{"compound": "Tl3YSb2S6", "space_group": "C2/m", "system": "recoil-free γ-ray resonance absorption by antimony-121", "method": "r2SCAN+rVV10", "Sb IS vs. InSb [mm/s]": -8.53, "Sb quadrupole coupling constant [mm/s]": 0.32, "Vzz at the Sb nucleus [×10²¹ V/m²]": -0.74, "Sb-site field-gradient asymmetry parameter": 0.17}
{"compound": "PdSbO4", "space_group": "I41md", "system": "121Sb Mössbauer spectrum", "method": "r²SCAN", "Sb IS vs. InSb [mm/s]": 7.38, "Sb quadrupole coupling constant [mm/s]": -2.94, "Vzz at the Sb nucleus [×10²¹ V/m²]": 6.70, "Sb-site field-gradient asymmetry parameter": 0.83}
{"compound": "Ag5SbTe6", "space_group": "C2/m", "system": "recoil-free γ-ray resonance absorption by antimony-121", "method": "r2SCAN+rVV10", "Sb IS vs. InSb [mm/s]": -3.94, "Sb quadrupole coupling constant [mm/s]": -0.77, "Vzz at the Sb nucleus [×10²¹ V/m²]": 1.75, "Sb-site field-gradient asymmetry parameter": 0.67}
{"compound": "calcium tin antimonide CaSnSb2", "space_group": "I4/mcm", "system": "recoil-free γ-ray resonance absorption by antimony-121", "method": "r2SCAN+rVV10", "Sb IS vs. InSb [mm/s]": -0.82, "Sb quadrupole coupling constant [mm/s]": 14.49, "Vzz at the Sb nucleus [×10²¹ V/m²]": -33.0, "Sb-site field-gradient asymmetry parameter": 0.20}